Simulation summary

| Crystal | Space group | Functional | ΔE_mix vs. Cmm2 Mg₃CdN₂I₂ and Cmm2 Ca₃CdN₂I₂ [meV atom⁻¹] |
|---|---|---|---|
| Ca₂MgCdN₂I₂ | No. 35 | PBEsol | 19.23 |